SbO₂F (space group C2/c) by DFT (r2SCAN) → Sb RMS displacement per axis at 0 K 0.029 Å, O RMS displacement per axis at 0 K 0.057 Å, F RMS displacement per axis at 0 K 0.059 Å
MoNiP8 (space group P-31c) by DFT (r2SCAN) → Mo RMS displacement per axis at 0 K 0.034 Å, Ni RMS displacement per axis at 0 K 0.036 Å, P RMS displacement per axis at 0 K 0.044 Å
delafossite CoPtO₂ by r2SCAN+U → Co RMS displacement per axis at 0 K 0.031 Å, Pt RMS displacement per axis at 0 K 0.026 Å, O RMS displacement per axis at 0 K 0.045 Å
LiCu2AsS4 (space group I-42m) by DFT (r2SCAN) → Li RMS displacement per axis at 0 K 0.095 Å, Cu RMS displacement per axis at 0 K 0.054 Å, As RMS displacement per axis at 0 K 0.040 Å, S RMS displacement per axis at 0 K 0.053 Å
Na2AgP2O7 (space group C2/c) by DFT (r2SCAN) → Na RMS displacement per axis at 0 K 0.065 Å, Ag RMS displacement per axis at 0 K 0.042 Å, P RMS displacement per axis at 0 K 0.044 Å, O RMS displacement per axis at 0 K 0.062 Å
ScTiSbO₆ (space group P3̄1c) by DFT (r2SCAN) → Sc RMS displacement per axis at 0 K 0.043 Å, Ti RMS displacement per axis at 0 K 0.040 Å, Sb RMS displacement per axis at 0 K 0.030 Å, O RMS displacement per axis at 0 K 0.053 Å
BaHI (space group P4/nmm) by r2SCAN+rVV10 → Ba RMS displacement per axis at 0 K 0.041 Å, H RMS displacement per axis at 0 K 0.151 Å, I RMS displacement per axis at 0 K 0.045 Å
Mg₂ZnP₂ (space group P3m1) by DFT (r2SCAN) → Mg RMS displacement per axis at 0 K 0.062 Å, Zn RMS displacement per axis at 0 K 0.049 Å, P RMS displacement per axis at 0 K 0.051 Å
YZrN₂ (space group R3̄m) by DFT (r2SCAN) → Y RMS displacement per axis at 0 K 0.032 Å, Zr RMS displacement per axis at 0 K 0.032 Å, N RMS displacement per axis at 0 K 0.053 Å
Mg2ZrO4 (space group C2/m) by DFT (r2SCAN) → Mg RMS displacement per axis at 0 K 0.049 Å, Zr RMS displacement per axis at 0 K 0.034 Å, O RMS displacement per axis at 0 K 0.055 Å
Ni(VO)₂(PO₄)₂·4H₂O (space group I4/m) by r2SCAN+U → Ni RMS displacement per axis at 0 K 0.046 Å, V RMS displacement per axis at 0 K 0.038 Å, H RMS displacement per axis at 0 K 0.139 Å, P RMS displacement per axis at 0 K 0.040 Å, O RMS displacement per axis at 0 K 0.062 Å
CuS₂O₇ (space group P1̄) by DFT (r2SCAN) → Cu RMS displacement per axis at 0 K 0.045 Å, S RMS displacement per axis at 0 K 0.045 Å, O RMS displacement per axis at 0 K 0.065 Å
Hf₃Ni₄Sb₂As₂ (space group I4̄2m) by DFT (r2SCAN) → Hf RMS displacement per axis at 0 K 0.029 Å, Ni RMS displacement per axis at 0 K 0.040 Å, Sb RMS displacement per axis at 0 K 0.032 Å, As RMS displacement per axis at 0 K 0.039 Å
MgFe₃Cr₈O₁₆ (space group P4̄m2) by r2SCAN+U → Mg RMS displacement per axis at 0 K 0.048 Å, Fe RMS displacement per axis at 0 K 0.044 Å, Cr RMS displacement per axis at 0 K 0.036 Å, O RMS displacement per axis at 0 K 0.050 Å
Cu2O3 (space group Cmmm) by DFT (r2SCAN) → Cu RMS displacement per axis at 0 K 0.038 Å, O RMS displacement per axis at 0 K 0.056 Å
ZnP₂ (space group Pna2₁) by DFT (r2SCAN) → Zn RMS displacement per axis at 0 K 0.045 Å, P RMS displacement per axis at 0 K 0.047 Å
Ba5CrN5 (space group C2/m) by r2SCAN+rVV10 → Ba RMS displacement per axis at 0 K 0.039 Å, Cr RMS displacement per axis at 0 K 0.038 Å, N RMS displacement per axis at 0 K 0.065 Å
Gd(SO4)F (space group Pnma) by DFT (r2SCAN) → Gd RMS displacement per axis at 0 K 0.031 Å, S RMS displacement per axis at 0 K 0.041 Å, O RMS displacement per axis at 0 K 0.064 Å, F RMS displacement per axis at 0 K 0.071 Å
NbOBr₃ (space group P4̄2₁m) by r2SCAN+rVV10 → Nb RMS displacement per axis at 0 K 0.039 Å, O RMS displacement per axis at 0 K 0.063 Å, Br RMS displacement per axis at 0 K 0.052 Å
MnPS₄ (space group C2/m) by r2SCAN+rVV10 → Mn RMS displacement per axis at 0 K 0.040 Å, P RMS displacement per axis at 0 K 0.049 Å, S RMS displacement per axis at 0 K 0.048 Å
LiSr₂(CN₂)I₃ (space group Fd3̄m) by DFT (r2SCAN) → Li RMS displacement per axis at 0 K 0.110 Å, Sr RMS displacement per axis at 0 K 0.047 Å, C RMS displacement per axis at 0 K 0.059 Å, N RMS displacement per axis at 0 K 0.065 Å, I RMS displacement per axis at 0 K 0.047 Å
RbTbSe₂ (space group R3̄m) by r2SCAN+rVV10 → Rb RMS displacement per axis at 0 K 0.051 Å, Tb RMS displacement per axis at 0 K 0.036 Å, Se RMS displacement per axis at 0 K 0.043 Å
CaGeO₃ perovskite (space group Pnma) by DFT (r2SCAN) → Ca RMS displacement per axis at 0 K 0.046 Å, Ge RMS displacement per axis at 0 K 0.032 Å, O RMS displacement per axis at 0 K 0.054 Å
K₄MnMo₄O₁₅ (space group P3̄) by r2SCAN+U → K RMS displacement per axis at 0 K 0.064 Å, Mn RMS displacement per axis at 0 K 0.046 Å, Mo RMS displacement per axis at 0 K 0.038 Å, O RMS displacement per axis at 0 K 0.066 Å
FeIn₂S₄ (space group I4̄2m) by r2SCAN+rVV10 → Fe RMS displacement per axis at 0 K 0.050 Å, In RMS displacement per axis at 0 K 0.042 Å, S RMS displacement per axis at 0 K 0.055 Å
La₂SnO₂S₃ (space group Pnma) by DFT (r2SCAN) → La RMS displacement per axis at 0 K 0.034 Å, Sn RMS displacement per axis at 0 K 0.038 Å, O RMS displacement per axis at 0 K 0.058 Å, S RMS displacement per axis at 0 K 0.058 Å
ZnNiMnF6 (space group P-31c) by r2SCAN+U → Zn RMS displacement per axis at 0 K 0.043 Å, Ni RMS displacement per axis at 0 K 0.041 Å, Mn RMS displacement per axis at 0 K 0.044 Å, F RMS displacement per axis at 0 K 0.062 Å
sarcopside-type Ni3(PO4)2 (space group P21/c) by r2SCAN+U → Ni RMS displacement per axis at 0 K 0.040 Å, P RMS displacement per axis at 0 K 0.038 Å, O RMS displacement per axis at 0 K 0.054 Å
CaPtF₆ (space group P3̄1c) by DFT (r2SCAN) → Ca RMS displacement per axis at 0 K 0.052 Å, Pt RMS displacement per axis at 0 K 0.033 Å, F RMS displacement per axis at 0 K 0.069 Å
CrSnVO₆ (space group P4₂nm) by r2SCAN+U → Cr RMS displacement per axis at 0 K 0.036 Å, Sn RMS displacement per axis at 0 K 0.031 Å, V RMS displacement per axis at 0 K 0.039 Å, O RMS displacement per axis at 0 K 0.053 Å
Cu₂MgO₃ (space group Pmmn) by DFT (r2SCAN) → Cu RMS displacement per axis at 0 K 0.041 Å, Mg RMS displacement per axis at 0 K 0.050 Å, O RMS displacement per axis at 0 K 0.054 Å
CsHoZnSe₃ (space group Cmcm) by r2SCAN+rVV10 → Cs RMS displacement per axis at 0 K 0.049 Å, Ho RMS displacement per axis at 0 K 0.036 Å, Zn RMS displacement per axis at 0 K 0.049 Å, Se RMS displacement per axis at 0 K 0.043 Å